Simulation summary

Rh3PtGa2 (P-3m1); MN15-L; electronic density of states near the Fermi level (within about 0.2 eV) 0.524 states/eV per atom
Co2ZnSn (Fm-3m), +2.4% isotropic strain within the (110) plane; DFT (r2SCAN) (remark: without LO-TO splitting); top zone-centre optical mode 231 cm⁻¹